Simulation summary

With r2SCAN, we obtain for neutral carbon at an interstitial site in Ag1 Si1 Sr1 (P6_3/mmc, No. 194) (24 atoms per supercell) a DOS within ~0.4 eV of EF of 0.577 states/eV per atom.
Calculations on tantalum on the niobium site (site 1 of 5) in Nb14 Sn1 Zn1 (P4/mmm, No. 123) (1 out of 28) with r2SCAN yield a DOS within ~0.4 eV of EF of 1.018 states/eV per atom.